Calculated properties

Calculations on ordered In$_{0.5}$Al$_{0.5}$N (space group P3m1, trigonal) with PET-OMat-S (machine-learned potential) yield a volume of 13.2 Å³/atom.
Calculations on SrAl$_{2}$HfO$_{6}$ (space group R32, rhombohedral) (at 1.5 GPa) with SevenNet-0 (machine-learned potential) yield a volume of 10.3 Å³/atom.
Calculations on ordered Na$_{0.5}$Li$_{0.5}$S (space group P$\bar{6}$m2, hexagonal) with MACE-MPA-0 (machine-learned potential) yield a maximum zone-centre vibrational frequency of the computational cell of 459.8 1/cm and a total energy minus that of the P3m1 configuration in which 50% of pairs are unlike of -0.153 meV atom⁻¹.
Calculations on CoPdNi$_{2}$Ge$_{4}$ (space group Pm, monoclinic) with LDA yield an enthalpy of formation of -0.41 eV atom⁻¹.
With PBEsol, we obtain for ordered W$_{0.5}$Mo$_{0.5}$ (space group Pmm2, orthorhombic) (-1.2% uniaxial strain along [010]) (remark: doubtful) an elastic strain energy of 2.246 meV atom⁻¹.
With MACE-MPA-0 (machine-learned potential), we obtain for TlInTe$_{5}$ (space group C2, monoclinic) a volume of 36.2 Å³/atom.
With PBEsol, we obtain for Sr2ZrHfO6 (space group P4/mmm) (at 8 GPa) (remark: doubtful) a hole effective mass (harmonic mean over directions) of 1.183 mₑ.
With r²SCAN+rVV10, we obtain for HfSi$_{2}$N$_{4}$ (space group R3m, rhombohedral) (on the lattice of GeSi2N4) a hole effective mass (harmonic mean over directions) of 0.934 mₑ.
With HSE06, we obtain for a sheet of TiSnTeSSe$_{2}$ (+1% biaxial strain in its plane) (remark: doubtful: the step to a band edge, which was taken from another method's bands, may not hold here) an ionization potential (IP) of 5.98 eV.
Calculations on InGaCuO$_{4}$ (space group R3m, rhombohedral) (-1.5% uniaxial strain along [11-20]) with r²SCAN+D4 yield an average DOS within approximately ±0.2 eV of the Fermi level of 0.178 states/eV per atom, a spin polarization ratio near the Fermi energy of -95.78 % and a maximum spin magnetic moment on a single atom of 0.672 μ_B.
Calculations on ordered Sn$_{0.75}$Ge$_{0.25}$O (space group C2/m, monoclinic) (+3% uniaxial strain along [001], other dimensions held) with rev-vdW-DF2 yield a m$_{e}$* of 0.33 mₑ.
With GFN1-xTB (tight binding), we obtain for ZrSi$_{3}$C$_{4}$ (space group P3m1, trigonal) (remark: doubtful) a hole effective mass (harmonic mean over directions) of 1.281 mₑ.